gas-phase CH₂BrI fragmenting into CH₂I and atomic bromine by ωB97M-V//ωB97X-D3(BJ) (remark: not checked against measurements) → 0 K bond dissociation energy 2.69 eV
the gas-phase dissociation OsOCl2 → OsCl2 + O by CCSD(T)//ωB97X-D3(BJ) (remark: not checked against measurements; some of this molecule's thresholds have a large triples correction) → 0 K bond dissociation energy 5.72 eV
gas-phase dissociation ZnEt(nPr) → ZnEt + nPr by CCSD(T)//ωB97X-D3(BJ) (remark: not checked against measurements) → 0 K bond dissociation energy 2.99 eV
gas-phase TeCl₃ fragmenting into TeCl₂ and atomic chlorine by B2GP-PLYP-D3(BJ)//ωB97X-D3(BJ) (remark: not checked against measurements) → 0 K bond dissociation energy 1.57 eV